First-principles data

Crystal  System  Theory  Remark  Result
gaseous CH3CH2CH2CH2CH3  10 Pa in 100 Pa of N2  unimolecular rate theory on ωB97M(2)//PBE0-D3(BJ)  the same calculation in ωB97M-V missed its lab check on main-group rates; faster routes may be missing  log k upper limit (base 10, k in s⁻¹) for total one-step unimolecular decomposition at 100 °C -31.4; log k upper limit (base 10, k in s⁻¹) for total one-step unimolecular decomposition at 200 °C -20.3; log k upper limit (base 10, k in s⁻¹) for total one-step unimolecular decomposition at 300 °C -13.0; log k upper limit (base 10, k in s⁻¹) for total one-step unimolecular decomposition at 400 °C -8.0; temperature giving an upper bound of 0.01 s⁻¹ on the total first-order rate constant for one-step unimolecular decomposition 575 °C
bare (110)-oriented molybdenum surface  Cl atom (bonded to 3 Mo of the surface; one of 2 alike) of reacted BCl3 (split into BCl (on Mo) and 2 × Cl (on Mo)), coverage 0.89 per nm²  PBEsol ΔSCF on r2SCAN+rVV10 geometries  its lab check passed, but had no case like this; other products may be lower  Cl 2p3/2 core-level binding energy relative to EF (calibrated against one experimental peak) 199.45 eV